According to r2SCAN ΔSCF on r2SCAN+rVV10 geometries, a surface Hf atom (bonded to 6 O, and to O of the adsorbate; 1.1 Å below the adsorbate-free surface's top heavy atom) beside the adsorbed product of the step O-HfCl3* + H2O → O-HfCl2(OH)* + HCl (earlier: HfCl4 binds at O-H and loses Cl as HCl) on hydroxyl-covered monoclinic HfO₂(001) with a bridging OH density of 7.6 × 10¹⁴ cm⁻² (coverage 0.95 per nm²) (remark: its lab check passed, but had no case like this; its calibration, in a metal, may not carry over; the product may have lower forms; less sure for a transition metal in a compound) has a BE(Hf 4f7/2) relative to E_vac of the surface prior to adsorption (single-line experimental calibration) of 21.65 eV.